Simulation summary

At the r2SCAN level, Sr5Nb5O17 [Pnnm, orthorhombic] shows a plasma frequency along a of 0.38 eV, a plasma frequency along b of 0.14 eV and a plasma frequency along c of 2.42 eV.
At the r2SCAN+rVV10 level, HgIn4Te2Se [P2/m, monoclinic] shows a plasma frequency along a of 4.04 eV, a plasma frequency along b of 3.76 eV, a plasma frequency along c of 4.18 eV and a highest plasma frequency of any direction of 4.30 eV.